DFT results

* 4H-SiC, rhodium substitutional on silicon, 4H polytype, charge 0, spin 1/2, on the hexagonal site of Si, about Cs symmetry, nucleus: C with 4 Si at 1.88 to 1.89 Å, 4.76 Å from the atom with the most spin: DD-PBE0 on HSE06 geometries isotropic ¹³C hyperfine coupling constant 15.3 MHz, axial component b of the carbon-13 hyperfine tensor (A∥ = a + 2b) 1.94 MHz, spin-up minus spin-down electron count in the atom's Voronoi cell 0.019 electrons
* cubic diamond (C), substitutional osmium atom, charge +1, spin 1/2, about D2d symmetry, nucleus: C with 4 C at 1.53 to 1.55 Å, 3.93 Å from the atom with the most spin, mean of 4 alike: r²SCAN on HSE06 geometries (remark: another electronic state than HSE06's; in a test radical the isotropic part was over 25% off the all-electron value) isotropic ¹³C hyperfine coupling constant -0.66 MHz, axial component b of the carbon-13 hyperfine tensor (A∥ = a + 2b) 0.21 MHz